amorphous ZrO2 with an Ir3V overlayer | r2SCAN meta-GGA (remark: a learned potential made the glass) | work function of the parted electrode 4.62 eV | unrelaxed work of separation 2.45 J/m²
amorphous Al2O3 with a Zr3Al overlayer | r2SCAN meta-GGA (remark: a learned potential made the glass) | work function of the parted electrode 3.39 eV | unrelaxed work of separation 2.85 J/m²
CdTi on amorphous ZrO2 | r2SCAN meta-GGA (remark: a learned potential made the glass) | work function of the parted electrode 3.48 eV | unrelaxed work of separation 2.27 J/m²
amorphous ZrO2 with a Re overlayer | r2SCAN meta-GGA (remark: a learned potential made the glass) | work function of the parted electrode 4.55 eV | unrelaxed work of separation 3.05 J/m²
amorphous HfO2 with a Pd3Ta overlayer | r2SCAN meta-GGA (remark: a learned potential made the glass) | work function of the parted electrode 4.49 eV | unrelaxed work of separation 1.39 J/m²
IrZr on amorphous HfSiO4 | r2SCAN meta-GGA (remark: a learned potential made the glass) | work function of the parted electrode 3.12 eV | unrelaxed work of separation 2.38 J/m²
amorphous Al2O3 with a Nb3Y overlayer | r2SCAN meta-GGA (remark: a learned potential made the glass) | work function of the parted electrode 2.98 eV | unrelaxed work of separation 3.06 J/m²
amorphous HfO2 with a SnSr overlayer | r2SCAN meta-GGA (remark: a learned potential made the glass) | work function of the parted electrode 2.63 eV | unrelaxed work of separation 1.81 J/m²
amorphous Al2O3 with a Pt3Ir overlayer | r2SCAN meta-GGA (remark: a learned potential made the glass) | work function of the parted electrode 5.37 eV | unrelaxed work of separation 1.19 J/m²
IrZr on amorphous Al2O3 | r2SCAN meta-GGA (remark: a learned potential made the glass) | work function of the parted electrode 3.33 eV | unrelaxed work of separation 2.97 J/m²
amorphous ZrO2 with a CaSi overlayer | r2SCAN meta-GGA (remark: a learned potential made the glass) | work function of the parted electrode 2.79 eV | unrelaxed work of separation 2.61 J/m²
amorphous HfO2 with a NiRh overlayer | r2SCAN meta-GGA (remark: a learned potential made the glass) | work function of the parted electrode 4.46 eV | unrelaxed work of separation 2.00 J/m²
amorphous ZrO2 with a Ti3Fe overlayer | r2SCAN meta-GGA (remark: a learned potential made the glass) | work function of the parted electrode 3.56 eV | unrelaxed work of separation 4.35 J/m²
amorphous HfSiO4 with an Ir3Hf overlayer | r2SCAN meta-GGA (remark: a learned potential made the glass) | work function of the parted electrode 3.86 eV | unrelaxed work of separation 2.11 J/m²
amorphous HfO2 with an AgNb overlayer | r2SCAN meta-GGA (remark: a learned potential made the glass) | work function of the parted electrode 3.92 eV | unrelaxed work of separation 0.858 J/m²
amorphous HfSiO4 with a Ta3Ru overlayer | r2SCAN meta-GGA (remark: a learned potential made the glass) | work function of the parted electrode 3.96 eV | unrelaxed work of separation 2.16 J/m²
NbY on amorphous HfO2 | r2SCAN meta-GGA (remark: a learned potential made the glass) | work function of the parted electrode 3.02 eV | unrelaxed work of separation 3.55 J/m²
amorphous HfO2 with a Ni3Zr overlayer | r2SCAN meta-GGA (remark: a learned potential made the glass) | work function of the parted electrode 3.71 eV | unrelaxed work of separation 3.14 J/m²
GaSi3 on amorphous ZrO2 | r2SCAN meta-GGA (remark: a learned potential made the glass) | work function of the parted electrode 4.59 eV | unrelaxed work of separation 1.80 J/m²
amorphous HfO2 with a Sn3Bi overlayer | r2SCAN meta-GGA (remark: a learned potential made the glass) | work function of the parted electrode 4.22 eV | unrelaxed work of separation 0.531 J/m²
amorphous HfO2 with a Zr3Ta overlayer | r2SCAN meta-GGA (remark: a learned potential made the glass) | work function of the parted electrode 3.41 eV | unrelaxed work of separation 3.66 J/m²
amorphous ZrO2 with a SbTa overlayer | r2SCAN meta-GGA (remark: a learned potential made the glass) | work function of the parted electrode 4.43 eV | unrelaxed work of separation 0.454 J/m²
amorphous ZrO2 with a LaTi overlayer | r2SCAN meta-GGA (remark: a learned potential made the glass) | work function of the parted electrode 2.80 eV | unrelaxed work of separation 3.94 J/m²
amorphous Al2O3 with an Al3Zn overlayer | r2SCAN meta-GGA (remark: a learned potential made the glass) | work function of the parted electrode 4.12 eV | unrelaxed work of separation 1.55 J/m²